DFT results

Within r2SCAN, Na2CuBi (space group Cmcm) is found to have a magnetic moment per atom of 0.00 μ_B/atom.
ordered Sn0.5Ge0.5O2 (space group Cmmm, #65) was studied in HSE06, where its magnetic moment per atom equals 0.00 μ_B/atom.
Within r²SCAN+rVV10, ordered K0.5Na0.5H (space group I4_1/amd, #141) is found to have a magnetic moment per atom of 0.00 μ_B/atom.
Within r²SCANh, Sr2TiGeO6 (space group Fm-3m, #225) is found to have a magnetic moment per atom of 0.00 μ_B/atom.
Na2Al4O7 (space group P-31m, #162) was studied in r²SCAN+rVV10, where its magnetic moment per atom equals 0.00 μ_B/atom.
ZrBr2Cl2 (space group P2/c, #13) was studied in HSE06+D3, where its magnetic moment per atom equals 0.00 μ_B/atom.
Within HSE06, TlCuSe (space group Pnma, #62) is found to have a magnetic moment per atom of 0.00 μ_B/atom.
Zr5Tc (space group C2/m, #12) was studied in r2SCAN, where its magnetic moment per atom equals 0.00 μ_B/atom.